First-principles data

O vacancy near the amorphous SiO2/amorphous InGaZnO4 interface, layer: amorphous InGaZnO4, distance from interface 1: 1.3 Å, bonded atoms: 1 Ga + 2 In | r2SCAN meta-GGA (remark: one site in one model; one charge is only metastable; the glass itself may hold the carrier; not converged with the cell's size; a lower structure may be missing; the same calculation in HSE06 missed its lab check) | (+2/0) charge transition level above the a-InGaZnO4 VBM 1.86 eV